[HISS] Rb3BAs2 (space group C2/c), (110) surface, 13.0 Å film: electron affinity = 1.29 eV
[HSE12s] Rb2CaSn2Se4 (space group C2/m), (100) surface, 7.7 Å film: electron affinity = 2.90 eV
[PBEsol] (11-20) SrGeF surface (space group R-3m), 8.1 Å thick: electron affinity = 2.92 eV
[HSE06] (11-20) KClF2 surface (space group R-3m), 10.8 Å thick: electron affinity = 2.22 eV
[PBEsol] LaPTe, thin film exposing the (010) face, ≈8-Å-thick layer, indices in the ordered crystal's lattice basis: electron affinity = 4.17 eV
[LDA] Cs2Li3I5 (space group C2/m), (010) surface, 7.0 Å film: electron affinity = 1.64 eV
[HSE06] (110) Ba2Nb2O7 surface (space group C2/m), 18.6 Å thick: electron affinity = 1.55 eV
[TASK] In3Se2S2 (space group C2/m), (010) surface, 7.7 Å film: electron affinity = 3.39 eV
[r²SCAN] (100) Na2TlPS4 surface (space group I-42m), 7.0 Å thick: electron affinity = 3.19 eV
[PBEsol] (010) PbCdSn2Te4 surface (space group C2/m), 11.1 Å thick: electron affinity = 4.17 eV
[r²SCAN] MnTeMoO6, neutral vacancy on the Mo sublattice (V_Mo) in a sheet, supercell of 36 atoms (remark: doubtful): electron affinity = 5.28 eV
[r2SCAN+D4] Bi2STeI2, two-dimensional (2D) nanosheet (remark: doubtful): electron affinity = 4.65 eV
[HISS] (11-20) Ba4SSe3 surface (space group R-3m), 6.9 Å thick: electron affinity = 2.04 eV
[HSE12] CoI3 (space group C2/m), two-dimensional (2D) nanosheet, 2-layer-thick film: electron affinity = 4.13 eV
[r²SCAN] (010) HfGeSi2O8 surface (space group Cmm2), 9.5 Å thick: electron affinity = 4.15 eV
[PBEsol] (100) KHg2AlS4 surface (space group I222), 12.8 Å thick: electron affinity = 4.06 eV